MPB, on r²SCAN with the gap of HSE06 run on monoclinic La1 Mg5 S11 Sb9 Se9 in No. 8 finished: minimum pitch between two waveguides at 1310 nm = 1112 nm
MPB, on r²SCAN+rVV10 with the gap of HSE06 run on trigonal platinum hafnium sulfide Pt2HfS6 in No. 162 finished: minimum pitch between two waveguides at 1310 nm = 918 nm
MPB, on r²SCAN with the gap of HSE06 run on orthorhombic magnesium thorium selenide MgThSe3 in No. 63 finished: minimum pitch between two waveguides at 1310 nm = 1134 nm
MPB, on r²SCAN+rVV10 with the gap of HSE06 run on rhombohedral platinum hafnium sulfide Pt4Hf3S14 in No. 148 finished: minimum pitch between two waveguides at 1310 nm = 892 nm
MPB, on r²SCAN with the gap of HSE06 run on NaCu3Re6Te3S8 in R-3c finished: minimum pitch between two waveguides at 1310 nm = 997 nm